We ran r²SCAN on B2 Ba1 Hf1 O6(0001) surface (R$\bar{3}$) (remark: may be polar) and found that its surface energy is 1.93 J/m².
When Ca1 Cu1 Zn4(30$\bar{3}$1) surface (P$\bar{6}$m2) is calculated with PBEsol, the surface energy is 1.16 J/m².